Computed values

[PBE] NbMoN2 (P-3m1), -2% uniaxial strain along [0001]: density of states within about 0.2 eV of the Fermi level = 0.381 states/eV per atom
[PBE] lanthanum hexaboride (No. 221): density of states within about 0.2 eV of the Fermi level = 0.136 states/eV per atom, shear modulus (Hill average) = 131.9 GPa, Young's modulus (Hill average) = 316.2 GPa, elastic constant C11 = 475.3 GPa, elastic constant C12 = 24.20 GPa, elastic constant C44 = 90.71 GPa [observed: Young's modulus 479 GPa (298 K), C11 453 GPa, C12 18.2 GPa (single crystal, 300 K, sound velocity), C44 90.1 GPa (single crystal, 300 K, sound velocity)]
[PBEsol] erbium arsenide (No. 225) (remark: not the ground state): density of states within about 0.2 eV of the Fermi level = 3.790 states/eV per atom, mean Fermi velocity = 0.700 10⁵ m/s, spin polarisation near the Fermi level = -90.91 %, largest spin moment on one atom = 2.634 μB
[PBE] Ni₆CoMn (No. 123): density of states within about 0.2 eV of the Fermi level = 1.224 states/eV per atom, spin polarisation near the Fermi level = -68.01 %, largest spin moment on one atom = 3.252 μB
[PBEsol] WNbS₄, free-standing 2D crystal, uniaxial strain of -1% in the sheet plane, transverse to the shortest primitive vector: density of states within about 0.2 eV of the Fermi level = 0.460 states/eV per atom, energy relative to the unstrained cell = 1.176 meV/atom, uniaxial stress, positive in tension = -1.184 N/m
[LDA (VWN)] CdPt₂Ca (No. 225) (remark: doubtful): density of states within about 0.2 eV of the Fermi level = 0.425 states/eV per atom
[r2SCAN] WTaN₂ (No. 25), (100) biaxial strain, ε = +3%: density of states within about 0.2 eV of the Fermi level = 0.403 states/eV per atom, mean Fermi velocity = 4.814 10⁵ m/s
[PBEsol] Nb₂Al (No. 194): density of states within about 0.2 eV of the Fermi level = 0.745 states/eV per atom
[TPSS] SnCuAg₂ (No. 25), uniaxial ε_[001] = +1%, ε_⊥ = 0: density of states within about 0.2 eV of the Fermi level = 0.275 states/eV per atom
[r2SCAN] 2H-tantalum disulfide (No. 194): density of states within about 0.2 eV of the Fermi level = 0.711 states/eV per atom
[PBE] Co₃Cu (No. 187), [11̄00]–[0001] shear strain: +1.12%: density of states within about 0.2 eV of the Fermi level = 1.018 states/eV per atom, mean Fermi velocity = 2.778 10⁵ m/s, spin polarisation near the Fermi level = -69.32 %, largest spin moment on one atom = 1.732 μB, energy relative to the unstrained cell = 0.318 meV/atom
[PBE+D3(BJ)] Sn₂S₃Se (No. 6), fixed W₂S₃Se cell: density of states within about 0.2 eV of the Fermi level = 0.333 states/eV per atom
[PBEsol] Ru2Rh3Co3 (P3m1), +3% biaxial strain in the (0001) plane: density of states within about 0.2 eV of the Fermi level = 1.289 states/eV per atom, spin polarisation near the Fermi level = -23.99 %, largest spin moment on one atom = 1.863 μB, mean in-plane stress, positive in tension = 14.28 GPa
[PBEsol] HfW₃Si₅ (No. 8): density of states within about 0.2 eV of the Fermi level = 0.381 states/eV per atom
[rev-vdW-DF2] TiCoGa5 (P4/mmm), -1% uniaxial strain along [001]: density of states within about 0.2 eV of the Fermi level = 0.425 states/eV per atom, energy relative to the unstrained cell = 0.724 meV/atom, uniaxial stress, positive in tension = -1.334 GPa
[PBEsol] antiperovskite ZnCo₃C: density of states within about 0.2 eV of the Fermi level = 0.771 states/eV per atom, spin polarisation near the Fermi level = -54.30 %, largest spin moment on one atom = 0.368 μB, Drude plasma energy (mean over directions) = 3.026 eV, resistivity times mean free path, ρλ (mean over directions) = 13.50 10⁻¹⁶ Ω m²